r2SCAN gives a (010)-oriented Sc$_{5}$Bi surface [No. 65] (film thickness 7.0 Å) a density of states within about 0.2 eV of the Fermi level of 2.456 states/eV per atom.
PBEsol+D3 gives a (100)-oriented BaAu$_{2}$GaAl surface [No. 119] (film thickness 8.9 Å) a density of states within about 0.2 eV of the Fermi level of 0.708 states/eV per atom.
PBEsol predicts that a (100) surface slab of Ta$_{2}$Al$_{3}$ (thickness: approx. 9 Å) has a density of states within about 0.2 eV of the Fermi level of 0.410 states/eV per atom.
r2SCAN predicts that the (110) surface of SrRh2SiGe [P4/nmm] (6.3 Å film) has a density of states within about 0.2 eV of the Fermi level of 0.592 states/eV per atom.
AM05 gives the (10-10) surface of Zr6SnBi2 [P-62m] (20.0 Å film) a density of states within about 0.2 eV of the Fermi level of 0.751 states/eV per atom.
r2SCAN+SOC gives SrZn$_{3}$ [No. 59] a density of states within about 0.2 eV of the Fermi level of 0.388 states/eV per atom.
WC predicts that a (10$\bar{1}$0)-oriented Zr$_{2}$N surface [No. 164] (film thickness 11.3 Å) has a density of states within about 0.2 eV of the Fermi level of 1.117 states/eV per atom.
r2SCAN gives a (100)-oriented HfGa$_{2}$ surface [No. 65] (film thickness 5.9 Å) a density of states within about 0.2 eV of the Fermi level of 0.461 states/eV per atom.
HSE06 gives a (010)-oriented Ti$_{3}$Se surface [No. 63] (film thickness 14.1 Å) a density of states within about 0.2 eV of the Fermi level of 0.594 states/eV per atom.
PBEsol gives a (100)-oriented Ag$_{2}$Cu$_{7}$ surface [No. 12] (film thickness 15.6 Å) a density of states within about 0.2 eV of the Fermi level of 0.294 states/eV per atom.
r2SCAN gives a (001)-oriented V$_{2}$NiSi$_{2}$ surface [No. 12] (film thickness 15.2 Å) a density of states within about 0.2 eV of the Fermi level of 0.703 states/eV per atom.
BEEF-vdW predicts that a (11$\bar{2}$0)-oriented NiSnBi surface [No. 166] (film thickness 8.5 Å) (remark: doubtful) has a density of states within about 0.2 eV of the Fermi level of 0.494 states/eV per atom.
HSE06 predicts that Co2ZnSn4 [R-3m] has a density of states within about 0.2 eV of the Fermi level of 0.348 states/eV per atom.
r2SCAN predicts that CuPt-ordered InGaSb2 [R3m] has a density of states within about 0.2 eV of the Fermi level of 0.015 states/eV per atom.
r2SCAN gives the (100) surface of BaLaBi [I4/mmm] (4.9 Å film) a density of states within about 0.2 eV of the Fermi level of 1.987 states/eV per atom.
r2SCAN predicts that ordered W$_{0.6}$Mo$_{0.4}$ [No. 166] has a density of states within about 0.2 eV of the Fermi level of 0.436 states/eV per atom.
SCAN+rVV10 gives the (111) surface of Y3Al [Pm-3m] (10.9 Å film) a density of states within about 0.2 eV of the Fermi level of 1.309 states/eV per atom.
PBEsol gives a (110)-oriented Ta$_{2}$MnFe surface [No. 123] (film thickness 8.6 Å) a density of states within about 0.2 eV of the Fermi level of 0.855 states/eV per atom, a spin polarisation near the Fermi level of -1.64 % and a largest spin moment on one atom of 0.131 μB.
r2SCAN predicts that the (110) surface of Ti4TaRu3Al2 [P4mm] (4.3 Å film) has a density of states within about 0.2 eV of the Fermi level of 0.806 states/eV per atom.
HSE06 predicts that a (110)-oriented Heusler GdCu$_{2}$In surface (film thickness 7.0 Å) has a density of states within about 0.2 eV of the Fermi level of 0.429 states/eV per atom, a spin polarisation near the Fermi level of 9.67 % and a largest spin moment on one atom of 7.214 μB.
HSE06 gives BaAl$_{2}$Ge$_{2}$ [No. 139] a density of states within about 0.2 eV of the Fermi level of 0.148 states/eV per atom.
r2SCAN predicts that a (100)-oriented Sr$_{3}$BiS$_{4}$ surface [No. 139] (film thickness 12.0 Å) has a density of states within about 0.2 eV of the Fermi level of 0.234 states/eV per atom.
HSE06 predicts that CrNi5Zn4 [P4/mmm] has a density of states within about 0.2 eV of the Fermi level of 0.372 states/eV per atom.
LDA gives SrZrPd2 [P4/mmm] a density of states within about 0.2 eV of the Fermi level of 0.630 states/eV per atom and a mean Fermi velocity of 3.945 10⁵ m/s.
r2SCAN+SOC gives a (10$\bar{1}$1)-oriented Ta$_{6}$V$_{7}$ surface [No. 166] (film thickness 4.3 Å) a density of states within about 0.2 eV of the Fermi level of 1.494 states/eV per atom.
HSE06 predicts that a (010)-oriented Ta$_{4}$Ga$_{2}$N surface [No. 55] (film thickness 14.7 Å) has a density of states within about 0.2 eV of the Fermi level of 0.360 states/eV per atom.
PBEsol gives RhNi$_{2}$Te$_{6}$ [No. 162] a density of states within about 0.2 eV of the Fermi level of 0.425 states/eV per atom, a shear modulus (Hill average) of 28.81 GPa, a Young's modulus (Hill average) of 75.08 GPa, an elastic constant C11 of 131.1 GPa, an elastic constant C12 of 56.44 GPa and an elastic constant C13 of 39.30 GPa.
HSE03 gives a (110)-oriented CaZrIr$_{2}$ surface [No. 123] (film thickness 11.4 Å) a density of states within about 0.2 eV of the Fermi level of 0.668 states/eV per atom.
LDA gives a (10$\bar{1}$0)-oriented MgRuAs surface [No. 189] (film thickness 11.6 Å) a density of states within about 0.2 eV of the Fermi level of 0.610 states/eV per atom.
mBEEF gives a (001)-oriented YPdGe$_{2}$ surface [No. 63] (film thickness 8.5 Å) a density of states within about 0.2 eV of the Fermi level of 0.431 states/eV per atom.
PBEsol gives a (11$\bar{2}$0)-oriented Pt$_{2}$Pd$_{7}$ surface [No. 162] (film thickness 7.1 Å) a density of states within about 0.2 eV of the Fermi level of 2.072 states/eV per atom.
HSE06 predicts that a (100) surface slab of Ru$_{2}$Co$_{3}$ (slab thickness ca. 11 Å, Miller indices {211} in the underlying cubic lattice, Ag substitution at the outermost Ru positions) has a density of states within about 0.2 eV of the Fermi level of 0.340 states/eV per atom, a spin polarisation near the Fermi level of -23.31 % and a largest spin moment on one atom of 2.237 μB.